DFT results

* Co6IrNi5 (space group No. 65), +4.5% uniaxial strain along [001]: HISS calculated electronic band gap 0.00 eV
* BaSrNH (space group P63mc): DD-r2SCANH energy at which optical absorption first reaches 10 per micrometre 3.049 eV, R(589 nm) 17.91 %, real refractive index (589 nm) 2.467, 589 nm extinction coefficient 0.000, real refractive index (193 nm) 1.546, 193 nm extinction coefficient 1.399
* Al3FeRu4 (space group No. 123), -2.25% uniaxial strain along [001]: MS-PBEl density of states within about 0.4 eV of the Fermi energy 0.577 states/eV per atom, largest on-site spin moment 2.331 μB
* Cl6InNa2Sc (space group No. 146), R3 order with 38% unlike pairs: hybrid DFT (HSE06) (remark: doubtful: it includes the strain energy of another functional's geometry) ΔE relative to the R3 ordered structure (100% unlike pairs) 6.968 meV/atom
* BaCoO6PbU (space group No. 129): PBEsol+U (remark: doubtful) net spin moment 0.30 Bohr magnetons per atom
* LaO6Sc2Ti (space group No. 146): r2SCAN+rVV10 net spin moment 0.10 Bohr magnetons per atom
* Ti4Mn3Fe (space group I4/mmm), I4/mmm order with 50% unlike pairs: MACE-MPA-0 (machine-learned potential) E_form -0.34 eV/atom
* CuNaPRb (space group No. 11): DFT (r2SCAN) (remark: doubtful) reciprocal of the direction-averaged inverse hole effective mass 0.909 m_e